Computed values

Compound	Symmetry	Functional	Remark	ΔE_f [eV per atom]
ordered W0.5Mo0.5S1.75Se0.25	P3m1	SevenNet-l3i5 (machine-learned potential)	doubtful: it includes the strain energy of another functional's geometry	-0.81
ordered Hf0.4Zr0.4Ti0.2N	Immm	PET-OMat-S (machine-learned potential)	-	-1.78
BiRuO3	P4mm	AM05	doubtful: it includes the strain energy of another functional's geometry	-0.77
L12 Pt3In	-	DFT-PBE	doubtful: it includes the strain energy of another functional's geometry	-0.33
Tl2ZnHfS4	C2/m	MACE-MPA-0 (machine-learned potential)	-	-0.88
Mo2Co2NiSi4	P3m1	DFT-PBEsol	-	-0.25
GeCO4	F-43m	DFT-PBE	-	-0.95
AuCu5I6	P3m1	MACE-MPA-0 (machine-learned potential)	-	-0.23